compound	space group	case	method	remark	result
hafnium silicate (HfSiO₄)	I4₁/amd, tetragonal	interstitial potassium diffusion, path: the lowest for long-range travel along one line, charge +1	HSE06	not checked against measurements	ΔP_min, lowest principal value of the transition-state elastic dipole tensor less the orientational average of the ground-state one (P > 0 for expansion) -2.2 eV; intermediate principal value of the saddle-point elastic dipole tensor relative to the orientation-averaged ground state (positive = expansive) 0.9 eV; largest principal value of the saddle-point elastic dipole tensor relative to the orientationally averaged ground-state dipole tensor (positive for lattice expansion) 3.8 eV
amorphous In-Zn mixed oxide with a molar In-to-Zn ratio of 1:1	-	O atom (bonded to 1 In and 3 Zn; 2.92 Å from the defect) at interstitial H (charge -1; as H on metal; nearest metals Zn at 1.7 Å, Zn at 1.8 Å, Zn at 2.8 Å, Zn at 3.1 Å and In at 3.5 Å)	r2SCAN	such values missed their lab check; a learned potential made the glass; usually not the lowest form at this charge; the sign means little, as η is near 1	¹⁷O quadrupole coupling constant (C_Q) -2.65 MHz; EFG asymmetry parameter η 0.90
PH₃ adsorbed on GaAs(100)-(2×2), ending in As dimers with one H each	-	undissociated, 0.78 molecules/nm²	r²SCAN+rVV10	not checked against measurements	adsorption energy (negative if bound) -0.30 eV
monoclinic gallium oxide	-	carbon-lithium pair (C_{O}–Liᵢ), charge 0, spin 1/2, on the O site with 4 Ga at a mean 2.01 Å, about C1 symmetry, nucleus: Ga with 5 O at 1.95 to 2.17 Å and 1 C at 2.05 Å, 2.05 Å from the atom with the most spin	HSE06	this charge is never the stable one; the isotropic part lacks core polarization	smallest-magnitude principal value of the ⁶⁹Ga hyperfine tensor 62.6 MHz; ⁶⁹Ga principal hyperfine coupling constant (second largest in magnitude) 64.0 MHz; ⁶⁹Ga principal hyperfine coupling constant (largest in magnitude) 96.3 MHz
monoclinic hafnium oxide	P2₁/c, monoclinic	sulfur-yttrium pair (SO–YHf), charge +3, at a 3-fold site of O, C1 symmetry, atom: the defect's S, with 3 O, 3 Hf and 1 Y as neighbours	r2SCAN	the structure may be metastable in r2SCAN; may depend on the cell's size and k-points	ωE (stiffest axis, all other atoms clamped) 493 cm^-1; ν̃_E (intermediate-stiffness axis, all other atoms fixed) 412 cm^-1; Einstein wavenumber along the softest principal axis (all other atoms fixed) 317 cm^-1
CH₃CH(CH₂)CH₃ ligand loss, Al(CH₃CH(CH₂)CH₃)3* → Al(CH₃CH(CH₂)CH₃)2* + CH₃CH(CH₂)CH₃*, on the Al/Ni-terminated NiAl(110) surface carrying 6.1 preadsorbed Cl atoms per nm²	-	1.64 nm² of surface per periodic cell	harmonic transition-state theory on rev-vdW-DF2	this method missed its lab check on clean surfaces' barriers; the saddle has no imaginary mode on a rigid slab; the layer rearranges into a higher form than its reference, and a lower one may exist; the search may have missed a lower arrangement of the layer; the saddle is mainly another motion than the bond's breaking; may be too fast, as any rise to the separated fragments isn't counted	log10 of the reactive sticking probability at 300 °C, assuming no blocking by the layer -2.0
zinc oxide (ZnO)	P6₃mc, hexagonal	wurtzite-type, stretched along [101̄1] with transverse and shear stresses relaxed to zero	HSE06 on r²SCAN geometries	the same calculation in r2SCAN missed its lab check	estimated ideal tensile strength σ_ideal at the r2SCAN peak-stress strain 24.8 GPa
dangling bond of Ge3≡Ge• type near the Ge(001)/Al₂O₃ interface	-	0.6 Å into the Ge from interface 2, the lower (001) face of Ge against Al2O3, total charge 0, reaction: Ge-H → bare Ge + H in a nearby bond	HSE06 + transition-state theory with a kT/h prefactor	one path at one site in one model; not checked against measurements	log10 of the ZPE-corrected forward rate constant in s⁻¹ at 125 °C -12.0; log10 of the ZPE-corrected forward rate constant in s⁻¹ at 400 °C -1.6; common logarithm of the zero-point-corrected back-reaction rate in s⁻¹ at 125 °C 4.1; common logarithm of the zero-point-corrected back-reaction rate in s⁻¹ at 400 °C 8.0
metal–ferroelectric–metal stack (P4mm KNbO₃ (001) film, CoAl (001) electrodes with Co termination, short-circuited)	-	16 cation planes thick, ending in NbO₂ below and KO above, CsCl-type CoAl strained to fit the film, abrupt single-domain model, polarized toward the top interface	spin-polarized r²SCAN+rVV10 on geometries relaxed without spin	the same calculation in HSE06 missed its lab check; carriers spilled into the film in r2SCAN+rVV10, so barriers and fields reflect a pinned band edge, not the interface	electron Schottky barrier height with polarization pointing away from the interface 0.46 eV; φBn at the interface where P points from the film into the electrode -0.25 eV; EF − EV at the interface that the polarisation points away from 1.52 eV; hole barrier Φh at the interface with positive bound polarization charge 2.23 eV
amorphous SiO2 with 4.1 F per nm²	-	etch step (*O)SiF3 + HF(g) + H2O(g) → *OH + H2O(g) + SiF4(g) (HF breaking the last Si-O back bond, with H2O as the proton's relay; once the site has reacted with 1 HF), at the Si that starts bonded to F at 1.56, F at 1.57, F at 1.57 and O at 1.61 Å, whose 1.61 Å bond breaks, 1.45 nm² cell	r²SCAN+rVV10	one patch of a glass that a learned potential made; one site of one small amorphous model; the surface is metastable, as it has a lower form	r(O–H) (newly formed bond, product) 0.96 Å
wurtzite AlN	P63mc	Y on Al's site next to a vacancy of Al, charge -1, spin 1, about Cs symmetry, nucleus: N with 4 Al at 1.88 to 1.89 Å, 2.89 Å from the atom with the most spin, mean of 2 alike	PBEsol on HSE06 geometries	-	isotropic part of the nitrogen-14 hyperfine tensor 1.17 MHz; nitrogen-14 anisotropic hyperfine parameter (A∥ − a)/2 1.10 MHz; ¹⁴N quadrupole coupling constant e²qQ/h -0.04 MHz; integrated spin magnetization in the atom's Voronoi volume 0.039 electrons
Ni(iPr-dad)2 adsorbed on Ni(111)	-	iPr-dad: 1,4-diisopropyl-1,4-diazabutadiene	r²SCAN+rVV10//rev-vdW-DF2	the same calculation in rev-vdW-DF2 missed its lab check on binding energies	Gibbs free energy change on adsorption (harmonic) at 200 °C and 10 Pa -1.96 eV; Gibbs free energy change on adsorption (harmonic) at 300 °C and 10 Pa -1.59 eV; Gibbs free energy change on adsorption (harmonic) at 400 °C and 10 Pa -1.22 eV